First-principles data

harmonic transition-state theory on r²SCAN+rVV10//rev-vdW-DF2 predicts that the reaction Ru(CH2CHCHCH2)(PhEt)* → Ru(PhEt)* + CH2CHCHCH2* on Ru(0001) precovered with 7.5 O per nm² (1.59 nm² cell, PhEt: ethylbenzene) (remark: the same calculation in rev-vdW-DF2 missed its lab check on clean surfaces' barriers; the barrier may be far too high, as the path may not begin at the reactant's lowest pose; DFT didn't follow the whole path; the saddle is mainly another motion than the bond's breaking; may be too fast, as any rise to the separated fragments isn't counted) has a log10 of the reactive sticking probability at 300 °C, assuming no blocking by the layer of -0.6.
DFT-r2SCAN gives an extra Mo atom in amorphous ZrO2 (charge +2, mean over cells' lowest sites) (remark: this method missed its lab check; a learned potential made the glass; charge or spin leaves the guest in some cells) a shortest interatomic distance from Mo of 2.04 Å.
r²SCAN-D4//ωB97X-D3(BJ) gives the exit-channel complex of the gas-phase BBr3 + AlI3 → BBr2I + AlBrI2 ligand exchange (singlet) (remark: not checked against measurements) a H_rel (298 K, separated reactants as zero) of -23.3 kJ/mol.
DFT-HSE06 predicts that Pb_{Al} in tetragonal GaAlSb2 (gallium aluminum antimonide) in P-4m2 (an ordered alloy) has a nearest-neighbor Pb-Sb distance (charge state +1) of 2.84 Å and a displacement of Pb from the lattice site in charge state +1 of 0.02 Å.
HSE06 (partly with r²SCAN force constants) + T-matrix and Boltzmann transport gives Mo_{In} in zinc blende indium arsenide (charge +1, 2 unpaired electrons, no free-carrier scattering, 1e20 defects/cm³) (remark: the same calculation in r2SCAN missed its lab check on dopants that give free carriers; the defect's scattering is probably a little low; leaves out scattering by the defect's spin or reorientation) a κ_lat at 300 K with the defect modeled as a pure force-constant perturbation of 21.1 W m⁻¹ K⁻¹.
DFT-r2SCAN gives an O_{i}-H_{i} pair in 4H-silicon carbide (net spin 1 μB at charge 0 and 0 μB at charge -1, in a metastable form at charge 0) (remark: one charge is never the lowest (negative U)) a mass-weighted lattice relaxation ΔQ between the 0 and -1 charge states of 0.74 amu^½ Å and a largest atomic displacement between the 0 and -1 charge states of 0.21 Å.
PBEsol at r²SCAN's lattice predicts that C on O's site next to Nb on Zr's site in monoclinic ZrO2 in P21/c (charge +3, at a 3-fold site of O, C1 symmetry) has an average C–O bond length over 2 bonds to the defect C of 1.481 Å.
r²SCAN ΔSCF on r²SCAN+rVV10 geometries predicts that a C atom (in C5HF6O2; bonded to 3 F and C; C-F 1.32 to 1.41 Å, C-C 1.56 Å) of reacted hexafluoroacetylacetone (enol) (split into C5HF6O2 (on Hf and O) and H (on O)) on clean monoclinic HfO2(001) slab (coverage 0.95 per nm²) (remark: its lab check passed, but had no case like this; the surface is metastable, as it has a lower form; other products may be lower; less sure, as electrons probably drifted into a level that the hole pulls down) has an E_B(C 1s) (adsorbate-free surface E_vac = 0, calibrated to one experimental line) of 297.28 eV.
HSE06 ΔSCF on r²SCAN geometries predicts that La on Zr's site next to interstitial H in HfZrO4 in Pc (polar orthorhombic phase, Hf and Zr in alternate (001) planes, charge 0, atom: O with 1 H at 0.97 Å, 1 Zr at 2.13 Å, 1 Hf at 2.24 Å and 1 La at 2.47 Å, 1.0 Å from the defect) (remark: such values missed their lab check) has an O 1s binding energy shift with respect to the corresponding site in the pristine bulk of 2.24 eV and a ΔE_B(O 1s) relative to the perfect-crystal O site average of 2.01 eV.
DFT-r2SCAN predicts that H_i in a-Sn-Zn-O (Sn:Zn = 1:1) (charge -1, as a hydroxyl whose O is bonded to Zn at 2.01 Å, Sn at 2.10 Å, Sn at 2.53 Å, with the next O 1.72 Å from H) (remark: a learned potential made the glass; this method's wavenumbers just missed their lab check) has an O-H stretching mode frequency (harmonic) of 3270 cm⁻¹, a bond length d(O-H) of 0.988 Å and a net charge on H by Bader partitioning of 0.62 e.
ωB97X-D3(BJ) gives the Rh(CH2CHCH2)(CO)2 + CH3SH → Rh(CH3S)(CO)2 + CH3CHCH2 protolysis transition state in the gas phase (singlet path) a breaking Rh–C bond length of 2.25 Å, a Mayer bond order for the Rh-C bond being cleaved of 0.65, a breaking H–S bond length of 1.59 Å, a Mayer bond order for the H-S bond being cleaved of 0.52, a d(Rh–S) of the forming bond of 2.35 Å and a Rh–S Mayer bond order (forming bond) of 0.65.
optB86b-vdW predicts that HfSSe(Se-Hf-S)/SnS2 on sliding AbC AbC → AbC BcA, HfSSe on top and its atoms listed from the bottom (sites lettered from the bottom, anions in capitals, strained to a common lattice) (remark: not checked against measurements; sensitive to the choice of valence shells) has an interlayer binding energy (AbC AbC stacking) of 21.46 meV/Å², a sliding barrier out of AbC AbC stacking of 25.21 meV per unit cell, an area-normalised sliding barrier from the AbC AbC stacking of 2.162 meV/Å², a sliding barrier out of AbC BcA stacking of 8.76 meV per unit cell and a τ_max for interlayer sliding out of AbC AbC stacking of 452 MPa.
DFT-r2SCAN gives an O atom (bonded to 3 In and 1 Ga; 3.20 Å from the defect) at interstitial H (charge +1; as a hydroxyl; nearest metals Ga at 2.4 Å, Ga at 2.5 Å, In at 2.6 Å, In at 2.6 Å and In at 2.7 Å) in amorphous In-Ga-O with In:Ga = 1:1 (remark: such values missed their lab check; a learned potential made the glass) a ¹⁷O QCC (C_Q) of -3.28 MHz and a quadrupole asymmetry parameter η of 0.28.
PBE0-D3(BJ)//ωB97X-D3(BJ) predicts that the product complex of the gas-phase ligand exchange Al(CH3)2Cl + Al(N(CH3)2)3 → Al(N(CH3)2)(CH3)Cl + Al(N(CH3)2)2(CH3) (singlet) (remark: not checked against measurements) has a H_rel (298 K, separated reactants as zero) of -251.9 kJ/mol.
DFT-r2SCAN gives P on Ta's site in amorphous Ta40W35Si25 (mean over sites) (remark: a learned potential made the glass) an electrons lost by P according to Bader charge analysis of -1.17 e, a Bader region volume of the P atom of 17.0 Å3, an on-site magnetic moment of P of 0 Bohr magnetons and a shortest interatomic distance from P of 2.44 Å.
rev-vdW-DF2 gives Mg_Si in Ti5Si3(0001) (Si/Ti-terminated, site depth 2.6 Å) (remark: this method missed its lab check on pure metals; run without spin, though it may be magnetic) a substitutional formation energy E_form (Mg supplied by solid magnesium, Si removed to solid silicon) of 3.27 eV.